First-principles data

ordered Mg0.125Zn0.875Se (F-43m, #216), Bi_Se, an ordered alloy, on the 16e site with 4 Zn neighbours at a mean 2.47 Å by HSE06 (remark: a charge may not be stable; not checked against measurements) -> highest stable charge 2 e